Simulation summary

Within PBE0-D3(BJ)/SMD//B3LYP-D4 with no outer waters, the aqueous conversion of [MoO2(H3SiO4)2(H2O)2] (distorted octahedral, singlet, ligand bound by 2 O, protonated at O ×6) to [MoO2(H3SiO4)2(H2O)] (trigonal bipyramidal, singlet, ligand bound by 2 O, protonated at O ×6) (balanced by liquid water; ligand, in any protonation state: silicate) (remark: not checked against measurements) is found to have a standard Gibbs energy change at 25 °C of -5.0 kJ/mol. the aqueous conversion of [Ti(OH)4(H2O)2] (octahedral, singlet) to [Ti(OH)4] (tetrahedral, singlet) (H₂O(l) used to balance the equation) was studied in ωB97M-V/SMD//B3LYP-D4 with 12 explicit outer waters and a learned potential's vibrations (remark: not checked against measurements; unsure by about 10 kJ/mol), where its standard Gibbs energy change at 25 °C equals 4.0 kJ/mol. Within PBE0-D3(BJ)/SMD//B3LYP-D4 with no outer waters, the aqueous conversion of [Hf(OH)2(H2O)6]²⁺ (dodecahedral, singlet) to [Hf(OH)2(H2O)5]²⁺ (pentagonal bipyramidal, singlet) (H₂O(l) used to balance the equation) (remark: not checked against measurements) is found to have a standard Gibbs energy change at 25 °C of -17.0 kJ/mol. Within ωB97M-V/SMD//B3LYP-D4 with no outer waters, the aqueous conversion of [Mn(NO3)(OH)(H2O)4] (octahedral, sextet, ligand bound by 1 O) to [Mn(NO3)(OH)(H2O)2] (trigonal bipyramidal, sextet, ligand bound by 2 O) (balanced by liquid water; ligand, in any protonation state: nitrate) (remark: not checked against measurements) is found to have a standard Gibbs energy change at 25 °C of 2.0 kJ/mol. the aqueous conversion of [AsO2(HO2)2(OH)]²⁻ (trigonal bipyramidal, singlet, ligand bound by 2 O, protonated at O ×2) to [AsO(HO2)2(OH)3]²⁻ (octahedral, singlet, ligand bound by 2 O, protonated at O ×2) (balanced by liquid water; ligand, in any protonation state: peroxide) was studied in r²SCAN-D4/SMD//B3LYP-D4 with no outer waters (remark: not checked against measurements), where its standard Gibbs energy change at 25 °C equals 16.5 kJ/mol. Within LC-ωPBE-D3(BJ)/SMD//B3LYP-D4 with no outer waters, the aqueous conversion of [Zn(OH)3(H2O)]⁻ (distorted tetrahedral, singlet) to [Zn(OH)3]⁻ (trigonal planar, singlet) (H₂O(l) used to balance the equation) (remark: not checked against measurements) is found to have a standard Gibbs energy change at 25 °C of 2.0 kJ/mol. Within ωB97M-V/SMD//B3LYP-D4 with no outer waters, the aqueous conversion of [Zn(NH3)2(OH)(H2O)2]⁺ (trigonal bipyramidal, singlet) to [Zn(NH3)2(OH)(H2O)]⁺ (tetrahedral, singlet) (balanced by liquid water) (remark: not checked against measurements) is found to have a standard Gibbs energy change at 25 °C of -6.5 kJ/mol. the aqueous conversion of [Mn(OH)2(H2O)3] (distorted trigonal bipyramidal, sextet) to [Mn(OH)2(H2O)] (trigonal planar, sextet) (H₂O(l) used to balance the equation) was studied in PBE0-D3(BJ)/SMD//B3LYP-D4 with no outer waters (remark: not checked against measurements), where its standard Gibbs energy change at 25 °C equals 15.0 kJ/mol.